Calculated properties

We ran ωB97M-V//r²SCAN+rVV10 on the reaction C8H11O3Si* + H* → C8H12O3Si at a full inhibitor layer of trimethoxy(phenyl)silane (bound by SiPh(OMe)3 + H* → SiC8H11O2* + CH4O; 2.5 per nm²) on a-HfO2 with an OH site density of 6.7 sites/nm² (supercell area of 1.19 nm²) (remark: r2SCAN+rVV10 missed its lab check on layers' densities and losses; an unconfirmed saddle; one patch of a glass that a learned potential made) and found that its reaction barrier is 1.26 eV.
We ran rev-vdW-DF2//r²SCAN+rVV10 on the reaction Ru(dmbd)(CO)3 → Ru(dmbd)(CO)2* + CO (Ru(dmbd)(CO)3 = tricarbonyl(2,3-dimethylbutadiene)ruthenium) on Si(100)-(2×1) surface with one OH and one H per dimer and all OH groups aligned on one side of the row (supercell area of 1.18 nm²) (remark: r2SCAN+rVV10 missed its lab check on barriers) and found that its barrier height measured from the adsorbed state is 1.71 eV and its saddle-point energy relative to the isolated reactants is 1.08 eV.
We ran optB88-vdW//r²SCAN+rVV10 on the reaction MoOCl4 → MoOCl4(Cl)* (in which the surface's Si-Cl bond parts, with what it took from the surface in brackets) on (101)-oriented α-cristobalite SiO2 capped with 4.9 Cl atoms per nm² of surface (supercell area of 1.63 nm²) (remark: r2SCAN+rVV10 missed its lab check on barriers) and found that its barrier height measured from the adsorbed state is 1.35 eV and its saddle-point energy relative to the isolated reactants is 0.75 eV.
We ran RPBE//r²SCAN+rVV10 on the reaction Mo(NMe2)3* + H2 → MoH(NMe2)2* + HNMe2 on disordered RuO2 layer on Ru(0001), with 3.8 OH per nm² (a model of ruthenium's native oxide), carrying the product of O-H* + Mo(NMe2)4 → O-Mo(NMe2)3* + HNMe2 (supercell area of 1.57 nm²) (remark: not checked against measurements; its electronic state is in doubt; one patch of a glass that a learned potential made; the precursor's own reaction is doubtful) and found that its barrier height measured from the adsorbed state is 2.08 eV, its saddle-point energy relative to the isolated reactants is 2.05 eV, its ΔE_rxn (separated reactants → adsorbed products) is 0.33 eV, its ΔE_rxn (separated reactants → separated products) is 0.12 eV and its energy cost of desorbing the volatile by-product is -0.21 eV.
We ran rev-vdW-DF2//r²SCAN+rVV10 on the reaction [C2H5O]* + Mo(CO)6 → [C2H5O]Mo(CO)5* + CO at a full inhibitor layer of ethanol (bound by EtOH → C2H5O* + ½ H2; 6.7 per nm²) on pristine TiN(100) (supercell area of 1.78 nm²) (remark: not checked against measurements; from a constrained structure, not a true saddle; its electronic state is in doubt) and found that its barrier height measured from the adsorbed state is 4.49 eV.
We ran r²SCAN+rVV10 on the reaction MoH(C5H5)2* + H2 → MoH2(C5H5)2* + H* (with that H on an atom that held the fragment, and then MoC10H12 leaves to the gas) on a-Ta2O5 at 4.7 OH nm⁻² with surface-bound O-MoH(C5H5)2* from the Cp2MoH2 + O-H* step with H2 elimination (supercell area of 1.27 nm²) (remark: not checked against measurements; a lower path may exist; one patch of a glass that a learned potential made; the precursor's own reaction is doubtful; the slab has a lower form) and found that its barrier height measured from the adsorbed state is 1.17 eV and its saddle-point energy relative to the isolated reactants is 1.10 eV.
We ran r²SCAN+rVV10 on the reaction HfCl4 → HfCl4 (which only trades Cl with the surface, and is left with no bond to it) on Cu(100)(c(2×2))-Cl with Cl at θ = 0.5 in hollow sites of fourfold coordination (supercell area of 1.01 nm²) (remark: this method missed its lab check on barriers) and found that its barrier height measured from the adsorbed state is 1.07 eV and its saddle-point energy relative to the isolated reactants is 0.61 eV.
When the reaction Ru(cymene)(chd·H)* + H2 → RuH(cymene)(chd·H)* + H* (with that H on an atom that held the fragment) on β-Si3N4(0001) with 6.0 OH and 6.0 NH per nm², carrying the product of O-H* + Ru(cymene)(chd) → O-Ru(cymene)(chd·H)* (supercell area of 1.50 nm²) is calculated with optB88-vdW//r²SCAN+rVV10 (remark: not checked against measurements; a lower path may exist; the slab has a lower form), the barrier height measured from the adsorbed state is 1.14 eV and the saddle-point energy relative to the isolated reactants is 1.01 eV.
We ran r²SCAN+rVV10 on the reaction Hf(NMe2)4 → C8H23HfN4* + H* (by C-H scission, on the surface's metal atoms; Hf(NMe2)4 = tetrakis(dimethylamido)hafnium) at a full inhibitor layer of aniline (bound by aniline → C6H6N* + ½ H2; 3.9 per nm²), less one molecule per cell, on bare cubic TaN(100), distorted (1.54 nm² cell) (remark: not checked against measurements; from a constrained structure, not a true saddle; the ideal slab's distortion is peculiar to this cell) and found that its barrier height measured from the adsorbed state is 1.16 eV.
We ran r²SCAN+rVV10 on the reaction Co(C5H5)* + H2 → CoH(C5H5)* + H* (with that H on an atom that held the fragment) on Cu2O(100) with 5.6 bridging OH per nm² (a model of copper's native oxide), carrying the product of O-H* + CoCp2 → O-Co(C5H5)* + CpH (supercell area of 1.43 nm²) (remark: not checked against measurements; a bond of the adsorbed molecule is much longer than in the gas; a spin crossing wasn't calculated; the precursor's own reaction is doubtful) and found that its barrier height measured from the adsorbed state is 0.76 eV.
We ran r²SCAN+rVV10 on the reaction MoCl5 → MoCl4* + Cl* at a full inhibitor layer of aniline (bound by aniline + OH* → C6H6N* + H2O; 4.9 per nm²) on hydroxylated (0001) face of hexagonal wurtzite ZnO with OH in bridging positions at 5.6 groups per nm² (supercell area of 1.44 nm²) (remark: not checked against measurements; a structure isn't fully relaxed; from a constrained structure, not a true saddle; the adsorbed precursor is ionized, so this holds only at about one per cell; the polar slab has an unscreened field) and found that its barrier height measured from the adsorbed state is 7.18 eV.
We ran RPBE//r²SCAN+rVV10 on the reaction C8H10N* + H2 → PhNMe2 + H* at a full inhibitor layer of N,N-dimethylaniline (bound by PhNMe2 → C8H10N* + ½ H2; 1.9 per nm²) on bare (0001) face of ruthenium (supercell area of 1.57 nm²) (remark: r2SCAN+rVV10 missed its lab check on layers' densities and losses; a lower path may exist; the saddle may be that of another motion) and found that its barrier height measured from the adsorbed state is 0.46 eV, its saddle-point energy relative to the isolated reactants is 0.60 eV and its largest barrier from a minimum on the path itself is 0.84 eV.
We ran r²SCAN+rVV10 on the reaction C3H4F3S* → C3H3F3 + SH* at a full inhibitor layer of CF3C2H4SH (bound by CF3C2H4SH → C3H4SF3* + ½ H2; 5.9 per nm²) on bare Mo(110) (1.54 nm² cell) (remark: this method missed its lab check on layers' densities and losses; from a constrained structure, not a true saddle; the products lie above the transition state; the saddle may be that of another motion) and found that its reaction barrier is 1.17 eV.
When the reaction Ge-H* + MoO2Cl2 → Ge-Cl* + MoHO2Cl on H-terminated Si0.5Ge0.5(100)-(2×1) (one H per dimer atom) (supercell area of 1.22 nm²) is calculated with r²SCAN+rVV10 (remark: this method missed its lab check on barriers; one random arrangement of the alloy), the barrier height measured from the adsorbed state is 0.92 eV and the saddle-point energy relative to the isolated reactants is 0.45 eV.
When the reaction O-H* + RuO4 → O-RuO3(OH)* on a-Al2O3 with an OH site density of 7.2 sites/nm² (supercell area of 1.11 nm²) is calculated with rev-vdW-DF2//r²SCAN+rVV10 (remark: r2SCAN+rVV10 missed its lab check on barriers; includes a surface proton's move; one patch of a glass that a learned potential made; the slab has a lower form), the barrier height measured from the adsorbed state is 1.47 eV.
We ran optB88-vdW//r²SCAN+rVV10 on the reaction C8H17S* → C8H17* + S* at a full inhibitor layer of 1-octanethiol (bound by OctSH → C8H17S* + ½ H2; 6.1 per nm²) on bare (110) face of tungsten (supercell area of 1.48 nm²) (remark: r2SCAN+rVV10 missed its lab check on layers' densities and losses) and found that its reaction barrier is 0.62 eV.
We ran HSE06-D3(BJ)//r²SCAN+rVV10 on the reaction Mo(NMe2)3* + H2 → MoH(NMe2)2* + HNMe2 (with further changes of bonds) on hydroxylated monoclinic ZrO2(-111), with 4.5 bridging OH per nm², carrying the product of O-H* + Mo(NMe2)4 → O-Mo(NMe2)3* + HNMe2 (supercell area of 1.33 nm²) (remark: not checked against measurements; a barrierless path may exist; a bond of the adsorbed molecule is much longer than in the gas; includes a rearrangement of the surface; the precursor's own reaction is doubtful) and found that its barrier height measured from the adsorbed state is 0.66 eV.
When the reaction Ge-H* + Hf(NMe2)4 → Ge-NMe2* + HfH(NMe2)3 (Hf(NMe2)4 = tetrakis(dimethylamido)hafnium) on H-terminated Ge(100)-(2×1), one H per surface dimer atom (supercell area of 1.28 nm²) is calculated with HSE06-D3(BJ)//r²SCAN+rVV10 (remark: r2SCAN+rVV10 missed its lab check on barriers; a lower path may exist), the barrier height measured from the adsorbed state is 1.02 eV and the saddle-point energy relative to the isolated reactants is 0.17 eV.
When the reaction C4H12NOSi* + H* → C4H13NOSi at a full inhibitor layer of bis(dimethylamino)dimethylsilane (bound by SiMe2(NMe2)2 + H* → SiC4H12N* + C2H7N; 2.0 per nm²) on amorphous MoO3 with 4.1 OH/nm² (model of the native oxide on Mo) (supercell area of 1.46 nm²) is calculated with HSE06-D3(BJ)//r²SCAN+rVV10 (remark: r2SCAN+rVV10 missed its lab check on layers' densities and losses; one patch of a glass that a learned potential made), the reaction barrier is 1.80 eV and the reaction energy including product desorption is 2.02 eV.
We ran rev-vdW-DF2//r²SCAN+rVV10 on the reaction O-H* + Mo(PhEt)2 → O-Mo(PhEt)(PhEt·H)* (Mo(PhEt)2 = bis(ethylbenzene)molybdenum) on W native oxide, modeled as a-WO3 with 4.1 OH/nm² (supercell area of 1.46 nm²) (remark: r2SCAN+rVV10 missed its lab check on barriers; a lower path may exist; a spin crossing wasn't calculated; an electron probably moves on adsorption; one patch of a glass that a learned potential made; the adsorbed molecule is an ion; the path was followed in a higher electronic state) and found that its barrier height measured from the adsorbed state is 1.07 eV.